{"compound": "cyclic adsorbate cyclo[CCCCHCHCH] on a Ru(10-15) slab", "method": "rev-vdW-DF2", "shortest bond from adsorbate C to surface Ru [Å]": 2.04, "longest C-C bond length within the adsorbate [Å]": 1.45, "C-H bond length within the adsorbate [Å]": 1.09}